Simulation summary

According to PBEsol, Re on Ta's site at the 1/2⟨111⟩ edge dislocation in Ta [Im-3m] (Burgers vector 1/2⟨111⟩, line along ⟨112⟩, glide plane (110), one defect per 8.0 Å of line) has a Re nearest-neighbour distance at the dislocation core of 2.65 Å, a net charge of Re at the dislocation core from Löwdin population analysis of 0.19 e, a core-centre distance of the minimum-energy site of 3.1 Å and an excess Voronoi volume of the lowest-energy site, evaluated in the undecorated dislocation core of -3.8 %.